r2SCAN meta-GGA gives the $\mathrm{Au_{Ag}}$ defect (next to 8 Ag and 4 Sn) in Ag$_5$Sn$_2$ in P$\bar{1}$, No. 2 (1 out of 20) a N(E) within ~0.4 eV of E$_F$ of 0.295 states/eV per atom.
GGA-PBEsol predicts that the $\mathrm{Ni_{Ti}}$[0] defect in MgTiNi in P4/nmm, No. 129 (supercell of 24 atoms) has a N(E) within ~0.4 eV of E$_F$ of 0.829 states/eV per atom.
GGA-PBEsol predicts that Co5Ge3 in P63/mcm has a N(E) within ~0.4 eV of E$_F$ of 0.981 states/eV per atom, a spin polarisation of the electronic states near the Fermi level of -34.50 % and a largest single-site spin moment (m$_{max}$) of 0.718 μB.
HSE12 predicts that the $\mathrm{C_{B}}$ defect in IrB (iridium monoboride) in P$\bar{6}$m2, No. 187 (1 out of 18) has a N(E) within ~0.4 eV of E$_F$ of 0.231 states/eV per atom.
GGA-PBEsol predicts that a neutral Ni vacancy (11-fold site) in Ni5As2 in C2/c (28-atom cell) has a N(E) within ~0.4 eV of E$_F$ of 0.664 states/eV per atom.
HSE06 hybrid DFT predicts that the $\mathrm{C_{i}}$[0] defect in Nb$_2$VSi$_2$ in P4/mbm, No. 127 (supercell of 30 atoms) has a N(E) within ~0.4 eV of E$_F$ of 0.474 states/eV per atom.
optB86b-vdW predicts that the $\mathrm{V_{Rh}}$[0] defect (14-fold site) in Ti$_2$NbRh$_3$ in P4/mmm, No. 123 (supercell of 24 atoms) has a N(E) within ~0.4 eV of E$_F$ of 0.874 states/eV per atom.
r2SCAN meta-GGA predicts that the $\mathrm{W_{Zr}}$ defect in ordered ZrCuGe$_{0.5}$Si$_{0.5}$P in P$\bar{4}$m2, No. 115 (1 out of 8) has a N(E) within ~0.4 eV of E$_F$ of 0.262 states/eV per atom.
GGA-PBEsol predicts that Ir$_2$Si in Pnma, No. 62 has a N(E) within ~0.4 eV of E$_F$ of 0.476 states/eV per atom.
vdW-DF-cx gives TiWO4 in Pnc2 a N(E) within ~0.4 eV of E$_F$ of 0.650 states/eV per atom.
SCAN predicts that Nb2MoSiGe in Pmc21 has a N(E) within ~0.4 eV of E$_F$ of 0.582 states/eV per atom.
DFT-LDA gives MnFe$_3$Pt in Fmm2, No. 42 (remark: doubtful: the cells may differ in a second way, such as a distortion that only some of them made, so their differences needn't come from the stated change) a N(E) within ~0.4 eV of E$_F$ of 1.167 states/eV per atom, a spin polarisation of the electronic states near the Fermi level of -5.38 % and a largest single-site spin moment (m$_{max}$) of 2.753 μB.
HSE06 hybrid DFT predicts that CoTeS$_2$ in R$\bar{3}$m, No. 166 has a N(E) within ~0.4 eV of E$_F$ of 0.223 states/eV per atom.
HSE06 hybrid DFT gives Ni$_6$Zn$_8$Ga in R$\bar{3}$, No. 148 a N(E) within ~0.4 eV of E$_F$ of 0.372 states/eV per atom.
GGA-PBEsol gives Hf$_4$ZnGa in P4/mcc, No. 124 a N(E) within ~0.4 eV of E$_F$ of 0.994 states/eV per atom.
r²SCAN+D3(BJ) predicts that MgSc$_6$Cu$_5$ in Cmmm, No. 65 has a N(E) within ~0.4 eV of E$_F$ of 0.739 states/eV per atom.
HSE03 predicts that In$_7$Ag in P$\bar{6}$m2, No. 187 has a N(E) within ~0.4 eV of E$_F$ of 0.390 states/eV per atom.
r2SCAN meta-GGA gives Hf substituting for Nb (5-fold site) in gamma-Nb4N3 in I4/mmm (1 in 20) a N(E) within ~0.4 eV of E$_F$ of 0.382 states/eV per atom.
MS2 gives the $\mathrm{Hf_{i}}$[0] defect in Ba$_2$LaHfO$_6$ in C2/m, No. 12 (supercell of 30 atoms) (remark: doubtful: the average over energy may be far from the value at the Fermi level itself, and can even change the other way) a N(E) within ~0.4 eV of E$_F$ of 0.090 states/eV per atom.
optB88-vdW gives the $\mathrm{Ga_{In}}$ defect in damiaoite (PtIn$_2$) (2.5% Ga substitution) a N(E) within ~0.4 eV of E$_F$ of 0.394 states/eV per atom.
r²SCAN+rVV10 gives the $\mathrm{Mo_{N}}$[0] defect in ZrMo$_3$C$_2$N$_2$ in C2/m, No. 12 (supercell of 32 atoms) a N(E) within ~0.4 eV of E$_F$ of 0.316 states/eV per atom.
HSE06 hybrid DFT gives the $\mathrm{V_{Co}}$[0] defect in Sc$_4$CoPd$_2$Zn in R$\bar{3}$m, No. 166 (supercell of 32 atoms) a N(E) within ~0.4 eV of E$_F$ of 0.495 states/eV per atom.
r²SCAN+SOC predicts that a neutral Ca vacancy (8-fold site) in Ca3Au4Sn in R-3m (32-atom cell) has a N(E) within ~0.4 eV of E$_F$ of 0.363 states/eV per atom.
SCAN+rVV10 gives Hf substituting for Cr in C11b Cr2Al in I4/mmm (1 in 18) a N(E) within ~0.4 eV of E$_F$ of 0.711 states/eV per atom.
BLYP gives AgBiSb$_2$Te$_4$ in I4/mmm, No. 139 a N(E) within ~0.4 eV of E$_F$ of 0.487 states/eV per atom.
r2SCAN meta-GGA predicts that the $\mathrm{V_{Co}}$[0] defect (site 1 of 5) in Co$_7$Ni$_5$ in Pmm2, No. 25 (supercell of 36 atoms) has a N(E) within ~0.4 eV of E$_F$ of 0.978 states/eV per atom, a spin polarisation of the electronic states near the Fermi level of -73.92 %, a total magnetization of the cell of 46.84 μB and a largest single-site spin moment (m$_{max}$) of 1.932 μB.
TASK predicts that a neutral Te vacancy in NiTeS2 in R-3m (28-atom cell) has a N(E) within ~0.4 eV of E$_F$ of 0.585 states/eV per atom.
vdW-DF3-opt2 gives the $\mathrm{Hf_{i}}$[0] defect in ScHfCu in I4mm, No. 107 (supercell of 27 atoms) a N(E) within ~0.4 eV of E$_F$ of 1.024 states/eV per atom.
DFT-LDA predicts that the $\mathrm{Ti_{Zr}}$[0] defect in ordered Zr$_{0.5}$Ti$_{0.5}$N in I4$_1$/amd, No. 141 (supercell of 32 atoms) has a N(E) within ~0.4 eV of E$_F$ of 0.433 states/eV per atom.
vdW-DF-C09 gives Cu substituting for Ag (next to 9 Ag and 5 Sc) in Sc2Ag3 in I4/mmm (1 in 15) a N(E) within ~0.4 eV of E$_F$ of 0.709 states/eV per atom.
r2SCAN meta-GGA gives Mn substituting for Cu in La2Rh3CuAl4 in P-4m2 (1 in 4) a N(E) within ~0.4 eV of E$_F$ of 0.684 states/eV per atom, a spin polarisation of the electronic states near the Fermi level of -1.78 %, a total magnetization of the cell of 2.526 μB and a largest single-site spin moment (m$_{max}$) of 3.678 μB.
r²SCAN+SOC predicts that the $\mathrm{Al_{Ti}}$[0] defect in ordered Hf$_{0.5}$Ti$_{0.5}$Al in P4/mmm, No. 123 (supercell of 32 atoms) has a N(E) within ~0.4 eV of E$_F$ of 0.679 states/eV per atom.